Calculated properties

crystal & space group & case & method & remark & result \\
\hline
rhombohedral GaInMgO$_4$ & R3m & under biaxial strain of -3% in the (0001) plane & HSE06 hybrid DFT & - & calculated E$_g$ 3.96 eV \\
orthorhombic AgHSe & Aem2 & under biaxial strain of +3% in the (100) plane & PET-OMat-S+D3(BJ) (machine-learned potential) & - & strain-induced change in total energy 2.753 meV atom⁻¹; average in-plane normal stress (+ tensile, − compressive) 0.624 GPa \\
Ca2MgB2O6 & C2/m & - & GGA-PBEsol & doubtful & hole effective mass (harmonic mean over directions) 1.457 m_e \\
Sr2Ag2PAs & P-6m2 & - & HSE06 hybrid DFT & - & calculated E$_g$ 0.56 eV \\
cubic ordered RuGe$_{0.5}$Si$_{0.5}$ & Fm-3m & - & MS2 & - & average volume per atom 13.0 Å³/atom \\
trigonal InMgP & P3m1 & - & PET-OMat-S (machine-learned potential) & - & Hill shear modulus 15.57 GPa; VRH Young's modulus 41.06 GPa; elastic constant C$_{11}$ 73.75 GPa; elastic constant C$_{12}$ 27.46 GPa; elastic constant C$_{13}$ 19.37 GPa; elastic constant C$_{33}$ 61.67 GPa \\
rhombohedral Mo$_4$Cr & R-3m & - & GGA-PBEsol & - & frequency of the lowest Γ-point optical mode (negative values denote imaginary frequencies) 200.3 1/cm \\
orthorhombic TiBiCuS$_4$ & Imma & lattice parameters set to CuBiHfS$_4$ values & SOGGA11 & - & density of electronic states g(E) within roughly 0.4 eV on either side of the Fermi level 0.209 states/eV per atom \\